{"formula": "Ba4Hf3O10", "sg": "#139", "case": "strained +0.75% in shear between [100] and [001]", "xc": "PET-OMat-S (machine-learned potential)", "softest optical mode frequency at q = 0 (negative if unstable) [cm^-1]": 51.57}
{"formula": "MgBeGe2P4", "sg": "#82", "case": "under biaxial strain of +2% in the (110) plane, other dimensions fixed", "xc": "PET-OMAD-S (machine-learned potential)", "softest optical mode frequency at q = 0 (negative if unstable) [cm^-1]": 114.7}
{"formula": "La3As2P", "sg": "P-3m1", "xc": "optB88-vdW", "softest optical mode frequency at q = 0 (negative if unstable) [cm^-1]": 81.27}
{"formula": "Sc3Pt2", "sg": "#164", "xc": "PET-MAD-S 1.6 (machine-learned potential)", "softest optical mode frequency at q = 0 (negative if unstable) [cm^-1]": 97.73}
{"formula": "Ti4N3", "sg": "#65", "case": "-2.25% uniaxial deformation along [010]", "xc": "MACE-MPA-0 (machine-learned potential)", "softest optical mode frequency at q = 0 (negative if unstable) [cm^-1]": 187.2}
{"formula": "Ba2ZrTiO6", "sg": "Fm-3m", "case": "-1.5% uniaxial strain along [111]", "xc": "DFT-PBEsol", "softest optical mode frequency at q = 0 (negative if unstable) [cm^-1]": 99.74, "relative permittivity ε_r (electronic contribution, averaged over directions)": 5.670, "static refractive index n(0) averaged over directions": 2.381, "birefringence Δn (n_e − n_o)": -0.011}
{"formula": "SiSH2", "sg": "#8", "xc": "rVV10", "softest optical mode frequency at q = 0 (negative if unstable) [cm^-1]": 71.38}
{"formula": "BaSnN2", "sg": "#129", "xc": "PET-MAD-S 1.6 (machine-learned potential)", "softest optical mode frequency at q = 0 (negative if unstable) [cm^-1]": 85.70}